First-principles data

ωB97M-V//ωB97X-D3(BJ) gives gaseous SiOF (name: fluorooxosilicon) a weight of Si-centered 3s orbitals in the vertical-ionization hole orbital of 42 %, a weight of O-centered 2p orbitals in the vertical-ionization hole orbital of 26 %, a weight of Si-centered 3p orbitals in the vertical-ionization hole orbital of 18 %, a weight of F-centered 2p orbitals in the vertical-ionization hole orbital of 8 %, a vacated-MO fraction outside the free atoms' occupied AO shells (vertical ionization) of 5 % and an RMS radius of the orbital vacated by vertical ionization of 1.5 Å.

B2GP-PLYP-D3(BJ)//ωB97X-D3(BJ) predicts that the gas-phase electron-impact dissociative ionization C2H + e⁻ → C⁺ + CH + 2e⁻ (parent molecule: ethynyl radical) (remark: not checked against measurements) has an Eth (thermochemical, 0 K) of 18.81 eV.

ωB97M-V//ωB97X-D3(BJ) predicts that gaseous Ir(MeCp)(CO)⁺ (cation of: carbonyl(methylcyclopentadienyl)iridium) has a spin multiplicity of the ground state of 2.

r2SCAN on r2SCAN+rVV10 geometries predicts that a C atom (bonded to 3 H and C) of intact adsorbed BuOH on pristine copper (111) substrate (coverage 1.14 per nm²) (remark: the hole is probably overscreened in this small cell) has a QTAIM charge of C in the presence of the core hole, including the hole's charge of -1.12 e and a ΔN_Bader of the adsorbate (core-hole state minus ground state, overestimates charge transfer) of 0.29.

LAK ΔSCF on r2SCAN geometries gives a Ga atom (neighbours O at 1.85, 1.85, 1.87 and 1.87 Å; nearest metal Ga at 2.89 Å) in a-Ga2O3 (defect-free, quenched sample 1) (remark: not checked against measurements; a learned potential made the glass) a Ga 2p binding energy relative to the average for gallium in the defect-free film of 0.29 eV.

HSE06 gives a copper interstitial (Cu_{i}) in carbon [Fd-3m] (remark: a lower state may be missing; less sure for a partly filled d or f shell; the host's gap may be too narrow; this method missed its lab check) an E(1+/0) - E_VBM of 3.28 eV, an E_CBM - E(1+/0) of 2.02 eV, an E(0/2-) - E_VBM of 4.30 eV and an E_CBM - E(0/2-) of 1.00 eV.

r2SCAN predicts that an In atom (bonded to 6 O; to 7 O without the defect; 2.66 Å from the defect) at an O vacancy (charge +2; the missing O was bonded to 2 In, 1 Ga and 1 Zn; nearest metals Zn at 2.1 Å, In at 2.4 Å, Ga at 2.5 Å, In at 2.7 Å and Zn at 3.3 Å) in a-InGaZnO (In:Ga:Zn = 3:1:1) (remark: not checked against measurements; a learned potential made the glass; includes a lasting rearrangement of the glass; without the cell's charged background, about 0.2 eV higher per unit of positive charge; with the core hole its sign may differ) has an In 1s BE shift (initial state only) vs. mean In BE of the defect-free film of 0.44 eV and an In 1s BE shift (initial state only, same atom, defective minus pristine) of 0.09 eV.

LC-ωPBE-D3(BJ)/SMD//B3LYP-D4 predicts that the aqueous oxidation of the Si-Sn bond of SiH2(OH)-SnH3 (a cluster model of SiGeSn) by HO2⁻ (3 further explicit waters, etchant at 1 mol/L, multistep oxidation) (remark: this method missed its lab check) has a G(product complex) − G(separated reactants) at 25 °C of -455.2 kJ mol⁻¹.

r2SCAN on HSE06 geometries gives a fluorine–hydrogen defect pair (F_{O}–H_{i}) in monoclinic zirconium oxide [P2_1/c] (charge +1, spin 1/2, on the O site with 3 Zr at a mean 2.09 Å, about C1 symmetry, nucleus: Zr with 7 O at 2.05 to 2.25 Å, 3.34 Å from the atom with the most spin) (remark: this charge is never the stable one) an integrated spin magnetization in the atom's Voronoi volume of 0.032 electrons.

r2SCAN predicts that Cl-for-Cu substitution at the Σ5 (310)[001] STGB of θ-CuAl2 (substituting for Cu 1.1 Å from the boundary plane, one solute atom per 0.91 nm²) (remark: not checked against measurements; the solute relaxes over 1 Å off that site) has an E_seg vs. substitutional solute in bulk CuAl2 (E_seg < 0: segregation favored) of -0.62 eV.

HSE06 predicts that Ir on B's site in h-BN [P63/mmc] (remark: spin-orbit coupling matters here, and is left out; less sure for a partly filled d or f shell; the host's gap may be too narrow) has an E(1+/0) - E_VBM of 1.56 eV, an E_CBM - E(1+/0) of 3.96 eV, an E(0/1-) - E_VBM of 3.80 eV, an E_CBM - E(0/1-) of 1.72 eV, an E(1-/2-) - E_VBM of 4.42 eV and an E_CBM - E(1-/2-) of 1.10 eV.

LAK on r2SCAN geometries gives an O atom (bonded to 2 In and 1 Ga; 3.60 Å from the defect) at interstitial H (charge -1; as a hydroxyl; nearest metals Ga at 2.4 Å, In at 2.6 Å, Ga at 2.9 Å, Ga at 3.0 Å and Ga at 3.1 Å) in amorphous In-Ga oxide (In:Ga = 1:1) (remark: such values missed their lab check; a learned potential made the glass; metals trap two of the electrons, and in HSE06 such forms are almost never as stable as charge +1; includes a lasting rearrangement of the glass) an electric quadrupole coupling constant C_Q of the O-17 nucleus of 3.88 MHz.

r2SCAN+rVV10 predicts that an isolated slab of 9 cation layers cleaved from bulk Fm-3m fluorite CeO2 parallel to (110) (bare) (remark: this method missed its lab check) has a percent change in the distance between cation planes 1 and 2 with respect to the bulk (counting inward from each surface and averaging the two) of -13.3 %, a percent change in the distance between cation planes 2 and 3 with respect to the bulk (counting inward from each surface and averaging the two) of 6.6 %, a percent change in the distance between cation planes 3 and 4 with respect to the bulk (counting inward from each surface and averaging the two) of -2.5 % and a percent change in the distance between cation planes 4 and 5 with respect to the bulk (counting inward from each surface and averaging the two) of 0.7 %.

r2SCAN+rVV10 gives a C atom (bonded to H and 2 C, and to 2 Mo of the surface) of intact adsorbed (benzene)(1,3-cyclohexadiene)ruthenium on Mo(110)-(2×1) with 0.5 ML of O in threefold hollow sites (coverage 0.89 per nm²) (remark: partly dissociated, with a bond stretched by over 18%; at best metastable, as a reacted form is lower) a length of the C–H bond of 1.10 Å, a d_min(C–C) of 1.45 Å, a max. C-C bond distance of 1.46 Å, a minimum C–Mo bond distance to the substrate of 2.31 Å, a C-Mo bond length to surface (max) of 2.57 Å and a height along the surface normal, measured from the adsorbate-free slab's topmost heavy atom of 1.0 Å.

r2SCAN gives a rhodium interstitial (Rh_{i}) in monoclinic hafnium dioxide [P2_1/c] (net spin 0 μB at charge +1 and 1 μB at charge 0) (remark: one charge is never the lowest (negative U)) a configuration coordinate displacement ΔQ for the +1/0 transition of 5.21 amu^½ Å and a largest single-atom relaxation between charge states +1 and 0 of 0.42 Å.

optB88-vdW//rev-vdW-DF2 gives adsorbed Ir(C2H4)(acac) on the iridium (111) surface (acac: acetylacetonate) (remark: the same calculation in rev-vdW-DF2 missed its lab check) an E_f (vs. Ir(s), CH4(g), H2O(g), H2(g)) of 6.13 eV.

r2SCAN predicts that one H sitting in an O vacancy of amorphous In-Ga oxide having In:Ga = 1:5 (charge 0, with H bonded to Ga at 1.61 Å, and 2.61 Å from the nearest O) (remark: a learned potential made the glass) has a q_Bader(H) of -0.45 e.

r2SCAN with half a core hole predicts that an O atom (neighbours Ga at 1.85 Å (which has 4 O), In at 2.09 Å (6 O), In at 2.11 Å (6 O)) in a-InGaZnO (In:Ga:Zn = 2:2:1) (defect-free, quenched sample 4, 1 eV broadening, energy scale calibrated to ZnO's measured peak) (remark: such values missed their lab check; a learned potential made the glass) has an E_onset (O K-edge, σ = 0.25 Mb) of 531.83 eV, a normalized first moment of the O K-edge XAS spectrum over 528–548 eV of 538.85 eV, an O K-edge XANES peak energy (peak 1 of 5) of 533.8 eV, an O K-edge absorption peak energy (2nd of 5 peaks) of 537.8 eV, an energy of the 3rd of 5 peaks in the O K-edge XAS spectrum of 539.4 eV and a position of the 4th of 5 absorption peaks at the O K edge of 543.0 eV.

LC-ωPBE-D3(BJ)/SMD//B3LYP-D4 gives the aqueous cleavage of the Al-O bond of [Al(OH)3-OSi(OH)3]⁻ (a cluster model of a silicate of Al) by H2O2 (keeping its O-O bond) (3 further explicit waters, etchant at 1 mol/L, a path on which the metal first binds the new group) (remark: this method missed its lab check; in ωB97M-V/SMD it lies below a neighboring minimum, so is no barrier from that side; includes the metal's uptake of water; the metal may hold too few waters; forms with a further bridge, which can be much lower, were left out) a Gibbs free energy of TS3 (Al-O bond cleavage) relative to the separated reactants at 25 °C of 56.6 kJ mol⁻¹.

r2SCAN+rVV10 gives a P4mm PbTiO3(001) slab between two SrO-terminated SrRuO3(001) electrodes held at the same potential (17 cation planes thick, ending in TiO2, at -3% biaxial strain, cubic perovskite SrRuO3 strained to fit the film, abrupt single-domain model, at the interface that the polarization points away from) (remark: not checked against measurements) a number of contacts per unit area between film O and electrode Sr atoms of 28.3 per nm², a d_min(O_film–Sr_electrode) of 2.53 Å, an average O(film)–Sr(electrode) contact distance of 2.53 Å, a number of contacts per unit area between film Ti and electrode O atoms of 7.1 per nm², a d_min(Ti_film–O_electrode) of 2.58 Å and an average Ti(film)–O(electrode) contact distance of 2.58 Å.

harmonic transition-state theory on optB88-vdW//rev-vdW-DF2 predicts that the reaction Ru(dmbd)(CO)3* → Ru(dmbd)(CO)2* + CO* on Ru(0001) precovered with 1.3 dmbd per nm² (1.59 nm² cell, dmbd: 2,3-dimethylbutadiene) (remark: the same calculation in rev-vdW-DF2 missed its lab check on clean surfaces' barriers; may be too fast, as any rise to the separated fragments isn't counted) has a decadic logarithm of the reactive sticking coefficient at 300 °C in the absence of blocking by the layer of 0.0.

r2SCAN on HSE06 geometries gives Ge on Si's site next to a vacancy of N in β-Si3N4 [P63/m] (charge 0, spin 1/2, on the N site with 3 Si at a mean 1.73 Å, about Cs symmetry, nucleus: N with 3 Si at 1.72 to 1.73 Å, 1.72 Å from the atom with the most spin, mean of 2 alike) (remark: in a test radical the isotropic part was over 25% off the all-electron value) a ¹⁴N Fermi contact hyperfine constant of 15.1 MHz and a ¹⁴N anisotropic hyperfine constant b (A∥ = a + 2b) of 2.29 MHz.

r2SCAN+rVV10 predicts that the etch step (*GeH)(*Si)2SiH + HF(g) → (*Si)2SiHF + *GeH2 (HF breaking the Si-Ge dimer bond) on hydrogen-passivated Si0.5Ge0.5(100)-2×1 surface with a single H bonded to every dimer atom (at the Si that starts bonded to H at 1.49, Si at 2.35, Si at 2.36 and Ge at 2.46 Å, whose 2.46 Å bond breaks, 1.22 nm² cell) (remark: not checked against measurements; one random arrangement of the alloy) has an adsorption energy E_ads before reaction (negative = exothermic) of -0.20 eV and a ΔE (separated reactants → product) of -1.17 eV.

RPBE at r2SCAN's lattice gives a nitrogen interstitial (N_{i}) in 4H-carborundum [P6_3mc] (4H polytype, charge 0, Cs symmetry) a length of the defect's N-C bond of 1.381 Å.